Simulation summary

BaMgAg2 (R-3m)
functional: r²SCAN
bulk resistivity times mean free path along the axis where the product is largest: 26.0 ×10⁻¹⁶ Ω m²

Nb6Rh5Ir (Immm)
functional: r²SCAN
density of states at the Fermi level with spin-orbit coupling: 0.79 per eV per atom
E_coh (SOC): 6.38 eV per atom

HoMg2Cu9 (P63/mmc)
functional: r²SCAN
volume-normalised absorption cross-section of a small spherical particle in water over 400–700 nm: 23 μm²/μm³
volume-normalised absorption cross-section of a small spherical particle in water over 700–1350 nm: 2.0 μm²/μm³

PdAuSe2 (R-3m)
functional: r²SCAN
bulk resistivity times mean free path along the axis where the product is largest: 22.7 ×10⁻¹⁶ Ω m²

Ba5La3S8 (R-3m)
functional: r2SCAN+rVV10
E_form: -2.42 eV per atom

KSrPrBr6 (P-31c)
functional: r2SCAN+rVV10
E_form: -2.17 eV per atom

Sr7CaMn3Ti5O24 (Cm)
functional: r2SCAN+U
V/N: 11.5 Å^3/atom

Ba2CaSbO6 (R-3)
functional: r²SCAN
computed energy gap for the semiconducting spin direction: 5.18 eV

Mo5Cr3 (Cmmm)
functional: r²SCAN
D(EF): 0.53 per eV per atom

Na2Ca3PuO6 (C2/m)
functional: r2SCAN+U
E_form: -2.96 eV per atom

YSc2Sn (Cmcm)
functional: r²SCAN
orbital-resolved DOS at EF for Y 4d (eV⁻¹ per Y atom): 0.97
orbital-resolved DOS at EF for Sc 3d (eV⁻¹ per Sc atom): 0.65
orbital-resolved DOS at EF for Sn 5s (eV⁻¹ per Sn atom): 0.007
orbital-resolved DOS at EF for Sn 5p (eV⁻¹ per Sn atom): 0.11

TbCoSn2 (P-1)
functional: r²SCAN
per-atom electron population of the occupied Tb(5d) states: 2.2
centroid of the occupied Tb 5d PDOS (EF = 0): -2.43 eV
per-atom electron population of the occupied Co(3d) states: 8.0
centroid of the occupied Co 3d PDOS (EF = 0): -1.74 eV
per-atom electron population of the occupied Sn(5s) states: 1.4
centroid of the occupied Sn 5s PDOS (EF = 0): -7.79 eV